GGA-PBEsol run on As₂CaPd₂ [I4/mmm], (100) slab, 8.6 Å thick film finished: work function = 4.20 eV
r2SCAN meta-GGA run on Hg₃Li, slab model of the (0001) surface, ~7 Å thick, outermost Hg replaced by Au finished: work function = 4.29 eV
r2SCAN meta-GGA run on δ′-NTi₂, (100) slab, 4.1 Å thick film finished: work function = 3.36 eV
PW91 run on Li₂MgTl [Fm3̄m], (110) slab, 4.7 Å thick film finished: work function = 3.28 eV
r2SCAN meta-GGA run on HfN₂V [P6̄m2], (112̄0) slab, 7.1 Å thick film finished: work function = 2.74 eV
GGA-PBEsol run on MoNbS₂Se₂, 2D sheet (remark: doubtful) finished: work function = 5.79 eV
GGA-PBEsol run on IrO2 [P42/mnm], (100) surface, 9.0 Å film finished: work function = 6.29 eV
GGA-PBEsol run on CNb₂ [P3̄m1], (101̄0) slab, 8.1 Å thick film finished: work function = 3.32 eV
GGA-PBEsol run on WPtPd [Imm2], (100) surface, 5.5 Å film finished: work function = 5.00 eV
DFT-LDA run on PtPI [P3m1], sheet, 4 layers (remark: doubtful) finished: work function = 4.39 eV
GGA-PBEsol run on Ag₃O₄ [P2₁/c], (010) slab, 4.6 Å thick film finished: work function = 6.35 eV
vdW-DF run on AlB2-type B₂Hf [P6/mmm], (112̄0) slab, 9.4 Å thick film finished: work function = 4.16 eV; vs measured: B2Hf (P6/mmm): work function 3.83 eV
r2SCAN meta-GGA run on rock-salt NbC [Fm-3m], (110) surface, 9.4 Å film finished: work function = 3.72 eV; vs measured: NbC (Fm-3m): work function 3.8 eV
RPBE run on GeSb₂Se₂Te₂ [Cm], 2D sheet, 2L (remark: doubtful) finished: work function = 5.69 eV
GGA-PBE run on RhGe [Pnma], (001) surface, 9.7 Å film finished: work function = 4.48 eV
GGA-PBEsol run on MnP-type NiSi, (001) slab, 5.5 Å thick film finished: work function = 4.36 eV; vs measured: NiSi (Pnma): work function 4.84 eV (approximate value)
GGA-PBEsol run on Al₂Zn [Immm], (001) slab, 4.2 Å thick film finished: work function = 4.33 eV
DFT-LDA run on CoSe [P4/nmm], sheet, 1 layer finished: work function = 4.05 eV
GGA-PBE run on body-centered cubic Mo, (111) slab, 7.2 Å thick film finished: work function = 4.09 eV; vs measured: work function 4.55 eV (bcc, single crystal, (111) face)
GGA-PBE run on N₆NbTi₅ [C2/m], (100) slab, 13.5 Å thick film finished: work function = 2.95 eV
GGA-PBE run on alpha-Pt₂Si, (100) slab, 5.9 Å thick film finished: work function = 5.00 eV; vs measured: Pt2Si (I4/mmm): work function 5.6 eV
revPBE run on TaNbC2, (110) film, about 11 Å thick ({100} on the underlying cubic axes) finished: work function = 3.44 eV
rev-vdW-DF2 run on ε-FeSi [P2₁3], (001) slab, 11.2 Å thick film (remark: doubtful) finished: work function = 4.81 eV
vdW-DF run on Co₂Pd [Immm], (100) slab, 6.5 Å thick film finished: work function = 4.14 eV